DFT results

Formula  Symmetry  Functional  Mean separation ⟨d⟩ between tantalum and its 4 closest neighbors [Å]  Mean separation ⟨d⟩ between niobium and its 4 closest neighbors [Å]
Li6Ba4TaNbN8  C2, #5  HSE06  1.948  1.943